First-principles data

Compound	Space group	Method	Remark	Mixing enthalpy with respect to I4mm Cs2TlCl5 and I4mm Rb2TlCl5 [meV per atom]
ordered Cs1.5Rb0.5TlCl5	Pmm2, No. 25	HSE06	doubtful: the cell and its end members may not have kept one structure	0.813